Simulation summary

PBEsol on r2SCAN+rVV10 geometries predicts that a slab model of the monoclinic Hf0.5Zr0.5O2 (-111) surface (P21/c, free-standing, 6 cation layers) (Hf and Zr in alternate planes, with 2 H2O taken up on each face, doped with 2 Gd for Hf and 1 O vacancy per 44 Å² cell, dopants in the middle layers) (remark: not checked against measurements; sensitive to the arrangement of H; its sign can depend on which middle layer the dopants took) has a change in vacuum level difference upon doping (initially higher-E_vac face minus initially lower-E_vac face) of 0.41 eV. LDA on r2SCAN+rVV10 geometries predicts that a slab model of the monoclinic Hf0.5Zr0.5O2 (001) surface (P21/c, free-standing, 6 cation layers) (alternate Hf and Zr planes, 2×1 cell, no passivation, 1 Ba for Hf and 1 V_O per 53 Å² of cell area, dopants in the innermost layers) (remark: not checked against measurements; its sign can depend on which middle layer the dopants took) has a change in vacuum level difference upon doping (initially higher-E_vac face minus initially lower-E_vac face) of -0.56 eV. PBEsol on r2SCAN+rVV10 geometries predicts that a slab model of the monoclinic HfO2 (-111) surface (P21/c, free-standing, 6 cation layers) (adsorbate 2 H2O on each face, 2 La on Hf site(s) and 1 O vacancy per 44 Å² surface cell, dopants in the second cation layer from a face) (remark: not checked against measurements; sensitive to the arrangement of H) has a doping-induced shift of the dopant-side vacuum level relative to the far-side vacuum level of -0.35 eV. LDA on r2SCAN+rVV10 geometries predicts that a free-standing (001) film of 6 cation layers cut from polar orthorhombic (Pca21) HfO2 (polar axis c, 1×2 cell, with 2 × (OH⁻ added on the positive face and H⁺ added on the negative face), doped with 1 Y for Hf and 1 interstitial H per 52 Å² cell, dopants in the middle layers) (remark: not checked against measurements; includes a rearrangement of a face; sensitive to the arrangement of H; its sign can depend on which middle layer the dopants took) has a change in the vacuum level difference across the slab relative to the undoped slab (positively polarised face minus negatively polarised face) of -1.48 eV.